1. Pd5Sn (R32): r2SCAN lowest q = 0 optical phonon frequency ν_opt (minus sign if imaginary) 68.74 cm^-1